DFT results

Crystal	Case	Method	Remark	Result
non-crystalline HfO₂ with 6.7 surface OH groups per square nanometer	reaction SiMe2(C2H4CF3)(NMe2) → SiMe2(C2H4CF3)* + NMe2* (SiMe2(C2H4CF3)(NMe2) = (dimethylamino)dimethyl(3,3,3-trifluoropropyl)silane), 1.19 nm² cell, gas at 10 Pa	transition-state theory on rev-vdW-DF2//r²SCAN+rVV10	this method missed its lab check on sticking probabilities; one patch of a glass that a learned potential made; other bonds change too; the saddle covers only part of the step; with estimated vibrations	log10 of the rate constant from the adsorbed state in s⁻¹ at 250 °C 3.3
pristine TiN(100)	reaction C4H10N* + H2 → BuNH2 + H* at a full inhibitor layer of butylamine (bound by BuNH2 → C4H10N* + ½ H2; 5.6 per nm²), 1.78 nm² cell	r²SCAN+rVV10	-	Bader charge of the reacting Ti atom at the transition state 2.01 e; Bader charge of the reacting N atom at the transition state -1.18 e
α-cristobalite SiO₂(101) with 4.9 Q³ silanols per nm²	reaction O-[C3H9Si]* + HfCl4 → O-HfCl3* + [C3H9Si]Cl at a full inhibitor layer of (dimethylamino)trimethylsilane (bound by SiMe3(NMe2) + H* → SiC3H9* + C2H7N; 2.5 per nm²), less one molecule per cell,, 1.63 nm² cell, gas at 10 Pa	transition-state theory on rev-vdW-DF2//r²SCAN+rVV10	not checked against measurements; with estimated vibrations	log₁₀ of the net reaction rate per surface site (s⁻¹) at 150 °C, side reactions ignored -15.2; log₁₀ of the net reaction rate per surface site (s⁻¹) at 250 °C, side reactions ignored -12.5; log₁₀ of the net reaction rate per surface site (s⁻¹) at 350 °C, side reactions ignored -10.7
clean (110) facet of W	reaction AlCl3 → AlCl3* (between the inhibitors) at a full inhibitor layer of butanethiol (bound by BuSH → C4H9S* + ½ H2; 6.1 per nm²), less one molecule per cell,, 1.48 nm² cell	rev-vdW-DF2//r²SCAN+rVV10	not checked against measurements; the inhibitors move aside, over an unknown barrier; the reference layer relaxed to a lower form	energy of the adsorbed products relative to the separated reactants -1.81 eV